First-principles data

Within r²SCAN, Na4WSe4S [P-1] is found to have a density ρ of 3.61 g/cm³, an energy relative to competing phases of 56 meV atom⁻¹ and a cohesive energy of 3.48 eV atom⁻¹.

Within r²SCAN, AlF [P4/mmm] is found to have a density ρ of 2.81 g/cm³, an energy relative to competing phases of 78 meV atom⁻¹, a cohesive energy of 4.74 eV atom⁻¹ and an electronic density of states at the Fermi level N(E_F) of 0.14 per eV per atom.

ZrB3 [R-3m] was studied in r²SCAN, where its average volume per atom equals 9.8 Å³/atom.

Within HSE, CsRbAu2 [Amm2] is found to have a theoretical minimum direct band gap of 0.34 eV and a theoretical band gap including spin-orbit coupling of 0.25 eV.

Ca4Y2Mn3Al9 [P-3m1] was studied in r²SCAN (remark: the magnetic order is undecided), where its site magnetic moment (max.) equals 3.80 μB, its magnetisation μ_0M equals 0.11 T, its unsigned degree of spin polarisation at E_F equals 37 % and its energy of the lowest non-ferromagnetic order relative to the ferromagnetic state equals -13 meV per magnetic atom.

The (101) face of Cu2GeSb2S6 [P-42c] was studied in r²SCAN+rVV10, where its ionisation energy equals 5.18 eV.

Within r²SCAN, Fe2OSe2 [Imm2] is found to have a site magnetic moment (max.) of 3.15 μB, a magnetisation μ_0M of 0.00 T and an energy of the lowest non-ferromagnetic order relative to the ferromagnetic state of -552.2 meV per magnetic atom.

Within r²SCAN+rVV10, In2RuMoSe6 [P1] is found to have an average volume per atom of 24.4 Å³/atom.

GaNbWO6 [P-1] was studied in r²SCAN, where its average volume per atom equals 10.8 Å³/atom.

Within r²SCAN+rVV10, CdBeSe2 [Pna21] is found to have an average volume per atom of 21.9 Å³/atom.

NbP2Se7 [Pbam] was studied in r²SCAN+rVV10, where its theoretical minimum direct band gap equals 0.99 eV.

Within r²SCAN, Cu6ZnSn [P21/m] is found to have a formation energy from the elements of -0.01 eV atom⁻¹.

Mg2VO3 [Cm] was studied in r²SCAN+U, where its E(lowest collinear) − E(spin spiral) equals 8.5 meV per magnetic atom, its turn angle per unit length of the magnetic spiral equals 320 ° per nm, its spin-spiral wavelength λ equals 11 Å and its departure from collinearity between the closest mutually rotated neighbouring moments in the spiral equals 82 degrees.

Within r²SCAN+rVV10, MgPNS2 [P212121] is found to have a theoretical VBM–CBM gap of 3.40 eV.

Within r²SCAN, PaPt3 [Pm-3m] is found to have an average volume per atom of 18.1 Å³/atom.

Within r²SCAN, the (100) surface of Rh2GaAs [Pmn21] is found to have a work function φ of 4.72 eV.

V2(PO4)F [I41/amd] (double counting: following, bands: pbesol, kelvin: 600) was studied in PBEsol+DMFT at 600 K, where its fraction of states at the poorer edge of the gap from a single magnetic species in dynamical mean-field theory equals 87 %.

Within r²SCAN, Rb2N2Cl [Pmmm] is found to have an average volume per atom of 29.0 Å³/atom.

Within r²SCAN+rVV10, Sb2O3 [P21/m] (no spin) is found to have a density ρ of 4.80 g/cm³ and a cohesive energy of 4.20 eV atom⁻¹. In experiments on Sb2O3 (orthorhombic, Pccn), the density is 5.7 g/cm³ (approximate). In experiments on Sb2O3 (phase not stated), the cohesive energy is 4.0547 eV per atom (0 K).

Within r²SCAN, NaPdZn [Amm2] is found to have a formation energy from the elements of -0.37 eV atom⁻¹.

Mn2Co4AlSi [R-3m] was studied in r²SCAN, where its shear modulus equals 128 GPa and its Young's modulus equals 321 GPa.

Within r²SCAN with spin-orbit coupling in second variation, FeCo [R-3m] is found to have an orbital contribution μ_L to the moment of the most magnetic atom in r²SCAN of 0.051 μB.

Within r²SCAN, Sr3AlWN5 [C2/c] is found to have a theoretical VBM–CBM gap of 2.73 eV.

Within vdW-DF3-opt2, AgSbTeS [Pnma] is found to have a formation energy from the elements of -0.11 eV atom⁻¹.